{"formula": "YZrPSe", "sg": "R3m", "xc": "PET-MAD-S 1.6 (machine-learned potential)", "bulk elastic modulus [GPa]": 91}
{"formula": "BaVNiSb2", "sg": "I-4m2", "xc": "SevenNet-0 (machine-learned potential)", "minimum optical phonon frequency ω_min at the Γ point (imaginary modes negative) [cm⁻¹]": 34.85}
{"formula": "In4Au4BiSb3", "sg": "P-43m", "xc": "DFT (r2SCAN)", "volumetric mass density [g cm⁻³]": 9.866, "mean nearest-neighbour distance [Å]": 2.900, "lattice constant a [Å]": 6.743, "mean distance between the gold site and the 8 closest atoms [Å]": 2.920}
{"formula": "SrCdS2O8", "sg": "P-3m1", "xc": "RS-DDH", "calculated band gap [eV]": 8.2}
{"formula": "Ta2CrIr", "sg": "P4/mmm", "xc": "BLYP", "density of states within about 0.2 eV of the Fermi energy [states/eV per atom]": 0.740, "mean carrier speed at the Fermi energy [10⁵ m/s]": 3.684}
{"formula": "Sr2MgAlIn2", "sg": "Cm", "xc": "r2SCAN+D3(BJ)", "calculated band gap [eV]": 0.0}
{"formula": "Mg3TaN3", "sg": "Cmcm", "case": "-2% (100) biaxial strain", "xc": "DFT (PBEsol)", "minimum optical phonon frequency ω_min at the Γ point (imaginary modes negative) [cm⁻¹]": -25.50}
{"formula": "CdAg", "sg": "R-3m", "xc": "hybrid DFT (HSE06)", "remark": "doubtful: it includes the strain energy of another functional's geometry", "ΔHf [eV atom⁻¹]": -0.1, "measured": "CdAg (Pm-3m): formation enthalpy = -10.9 kJ/mol, or -0.0564 eV/atom (298 K)"}
{"formula": "HfTiNi2W2", "sg": "Imm2", "xc": "HSE12s", "mean atomic volume [Å³/atom]": 15}
{"formula": "InCu", "sg": "P6_3/mmc", "xc": "MACE-MPA-0 (machine-learned potential)", "remark": "without LO-TO splitting", "top zone-centre optical mode [cm⁻¹]": 206}
{"formula": "NiMoP2", "sg": "P6_3/mmc", "xc": "DFT (LDA)", "ΔHf [eV atom⁻¹]": -0.7}
{"formula": "Ga2SeS4", "sg": "C2/m", "xc": "DFT (LDA)", "mean atomic volume [Å³/atom]": 21}
{"formula": "Pb4CdSe2Te3", "sg": "R3m", "xc": "hybrid DFT (HSE06)", "remark": "without LO-TO splitting", "top zone-centre optical mode [cm⁻¹]": 141}
{"formula": "SrCaSn2N4", "sg": "P4mm", "xc": "PET-OMAD-S (machine-learned potential)", "remark": "doubtful: the cell is unstable against strain in DFT", "elastic modulus C11 [GPa]": 75.55, "elastic modulus C12 [GPa]": 182.6, "elastic modulus C13 [GPa]": 58.16, "elastic modulus C33 [GPa]": 192.4, "elastic modulus C44 [GPa]": -101.4}
{"formula": "VNbMoP3", "sg": "R3", "case": "(0001) in-plane biaxial strain of +1.6%, no out-of-plane cell relaxation", "xc": "r2SCAN+D3(BJ)-ATM", "density of states within about 0.2 eV of the Fermi energy [states/eV per atom]": 0.495, "E(ε) − E(0) [meV atom⁻¹]": 8.927, "average of the two in-plane principal stresses (tension taken as positive) [GPa]": 6.056}
{"formula": "Pd2In3", "sg": "P-3m1", "case": "+2% [11-20] uniaxial strain, lateral dimensions fixed", "xc": "hybrid DFT (HSE06)", "density of states within about 0.2 eV of the Fermi energy [states/eV per atom]": 0.236, "E(ε) − E(0) [meV atom⁻¹]": 3.371, "uniaxial stress (tension positive) [GPa]": 2.812}
{"formula": "Hf4N", "sg": "Cmmm", "xc": "r2SCAN+rVV10", "density of states within about 0.2 eV of the Fermi energy [states/eV per atom]": 0.386}
{"formula": "Rb3K3Hg3Te2Se", "sg": "Imm2", "case": "at 1 GPa", "xc": "r2SCAN+SOC", "mean atomic volume [Å³/atom]": 34}
{"formula": "V3Au2", "sg": "I4/mmm", "xc": "r2SCAN+SOC", "density of states within about 0.2 eV of the Fermi energy [states/eV per atom]": 0.738}
{"formula": "Ba2AlNbO6", "sg": "P4/mmm", "xc": "hybrid DFT (HSE06)", "ΔHf [eV atom⁻¹]": -3.0}
{"formula": "MgTe", "sg": "P4_2/mnm", "xc": "DFT (r2SCAN)", "lattice constant a [Å]": 7.794, "lattice parameter c [Å]": 4.641, "volumetric mass density [g cm⁻³]": 3.579, "mean nearest-neighbour distance [Å]": 2.782, "shortest bond length from Mg to its first coordination sphere [Å]": 2.782, "longest Mg–neighbour distance in the first coordination sphere [Å]": 2.817, "measured": "MgTe (wurtzite, P63mc): density = 3.85 g/cm³"}
{"formula": "ordered Cd0.625Hg0.375S", "sg": "P3m1", "xc": "DFT (PBEsol)", "modulus of rigidity (Hill average) [GPa]": 16.74, "aggregate Young's modulus Y (VRH) [GPa]": 46.00, "elastic modulus C11 [GPa]": 84.80, "elastic modulus C12 [GPa]": 52.67, "elastic modulus C13 [GPa]": 44.52}
{"formula": "defect chalcopyrite MnGa2S4", "xc": "DD-r2SCANH", "net spin moment [μB/atom]": 0.7}
{"formula": "FeCo2PtN", "sg": "P4/mmm", "xc": "DFT (PBEsol)", "elastic modulus C13 [GPa]": 156.8, "elastic modulus C33 [GPa]": 430.2, "elastic modulus C44 [GPa]": 105.4, "highest spin magnetic moment among all atomic sites [μB]": 2.471, "νH": 0.296, "polycrystalline longitudinal sound velocity [km s⁻¹]": 5.953}